DFT results

formula & system & functional & remark & total energy relative to the ferroelectric orthorhombic (Pca2_1) film [meV per formula unit] \\
\hline
Pca2₁ HfO$_2$ with 6.25% Sn on the cation sites & lattice-matched to the polar phase's (001) plane under +2% biaxial strain, own minimum-energy orientation, cation disorder from a single Hf$_{30}$Sn$_2$O$_{64}$ SQS & HSE06 on r2SCAN+rVV10 geometries & not checked against measurements & -10.9 \\
ZrO$_2$ in the tetragonal P42/nmc phase & epitaxially strained to the (101) plane of the polar phase at 0% biaxial strain, in its own lowest-energy orientation & DFT-PBEsol & the same calculation in r2SCAN+rVV10 missed its lab check & 27.2 \\
Ce-doped t-HfO$_2$ (P42/nmc, 12.5% Ce on cation sites) & lattice-matched to the polar phase's (111) plane under 0% biaxial strain, own minimum-energy orientation, cation disorder from a single Hf$_{28}$Ce$_4$O$_{64}$ SQS & DFT (r2SCAN) & the same calculation in r2SCAN+rVV10 missed its lab check; the tetragonal cell is distorted, and is tetragonal only on average & 44.8 \\
yttrium-doped HfO$_2$ in the polar Pca2_1 phase, Y on 6.25% of cation sites with compensating V_O on 1.56% of O sites & lattice-matched to the polar phase's (001) plane under -3% biaxial strain, own minimum-energy orientation, cation disorder from a single Hf$_{30}$Y$_2$O$_{63}$ SQS & DFT-PBEsol & not checked against measurements & -60.3 \\
vacancy-compensated Ba-doped HfO$_2$ (monoclinic, P21/c) with 6.25% Ba on cation sites and 3.12% vacancies on O sites & lattice-matched to the polar phase's (001) plane under +2% biaxial strain, own minimum-energy orientation, cation disorder from a single Hf$_{30}$Ba$_2$O$_{62}$ SQS & r2SCAN+rVV10 & not checked against measurements; the monoclinic phase is strongly distorted & -27.8 \\
t-Hf$_{0.5}$Zr$_{0.5}$O$_2$:Sr (P42/nmc) with 3.12% Sr on the cation sublattice and 1.56% charge-compensating V_O on the O sublattice & lattice-matched to the polar phase's (111) plane under -3% biaxial strain, own minimum-energy orientation, cation disorder from a single Zr$_{16}$Hf$_{15}$SrO$_{63}$ SQS & DFT (LDA) & the same calculation in r2SCAN+rVV10 missed its lab check; the tetragonal cell is distorted, and is tetragonal only on average & -16.0 \\
antipolar orthorhombic Pbca Hf$_{0.5}$Zr$_{0.5}$O$_2$ with a calcium cation fraction of 6.25% and a compensating oxygen-vacancy concentration of 3.12% of O sites & lattice-matched to the polar phase's (111) plane under -2% biaxial strain, own minimum-energy orientation, cation disorder from a single Hf$_{15}$Zr$_{15}$Ca$_2$O$_{62}$ SQS & r2SCAN+rVV10 & not checked against measurements & -23.6 \\
tetragonal (P42/nmc) Hf0.5Zr0.5O2 & clamped to the polar phase's (011) plane at -2% biaxial strain, in its own lowest orientation, one quasi-random Hf16Zr16O64 cell & DFT-PBEsol & the same calculation in r2SCAN+rVV10 missed its lab check & 35.5 \\